Task: estimate the HSE06-D3//r²SCAN+rVV10 result for ZnEt2 adsorbed on fluorinated monoclinic ZrO2(001), with 7.5 bridging F per nm² (intact molecule, surface coverage 0.93 nm^-2) (remark: not checked against measurements).
Answer: adsorption energy (negative if bound) -1.25 eV

Task: estimate the HSE06 on r²SCAN geometries result for an O atom (bonded to 2 In and 2 Zn at 2.05 to 2.16 Å) in In-Ga-Zn oxide (amorphous, 2:1:3 metal atomic ratio) (defect-free, melt-quenched sample 4) (remark: such values missed their lab check; a learned potential made the glass).
Answer: ¹⁷O quadrupolar coupling constant C_Q 1.47 MHz